First-principles data

an O vacancy with added H near the interface of amorphous HfO2 on amorphous InGaZnO4, 1.1 Å into the amorphous HfO2 from interface 1 by DFT-r2SCAN (remark: one site in one model; the defect moves or rebonds away from this site; a lower state of another sort isn't counted; a lower structure may be missing; the passivant doesn't stay bonded at the defect; includes a wider rearrangement of the stack; not checked against measurements) → E$_{bind}$ (> 0 if bound) relative to interstitial H 5.6 Å into amorphous HfO$_{2}$, E$_{F}$ at VBM (a-InGaZnO$_{4}$) 0.17 eV, binding energy of H relative to interstitial H at 5.6 Å into the amorphous HfO$_{2}$, positive for bound, E$_{F}$ at the a-InGaZnO$_{4}$ midgap 0.17 eV, E$_{bind}$ (> 0 if bound) relative to interstitial H 5.6 Å into amorphous HfO$_{2}$, E$_{F}$ at CBM (a-InGaZnO$_{4}$) 0.17 eV
complex of added H and an O dangling bond (two Hf nearest neighbors) in the vicinity of the a-HfO$_{2}$/single-layer WS$_{2}$ interface, a-HfO$_{2}$ side of interface 2, d = 1.5 Å by r2SCAN+rVV10 (remark: one site in one model; a lower structure may be missing; not checked against measurements) → binding energy (positive if bound) relative to interstitial H 5.6 Å into the amorphous HfO2 (Fermi level at the VBM of monolayer WS2) 0.63 eV, binding energy (positive if bound) relative to interstitial H 5.6 Å into the amorphous HfO2 (Fermi level at mid-gap of monolayer WS2) 0.63 eV, binding energy (positive if bound) relative to interstitial H 5.6 Å into the amorphous HfO2 (Fermi level at the CBM of monolayer WS2) 0.63 eV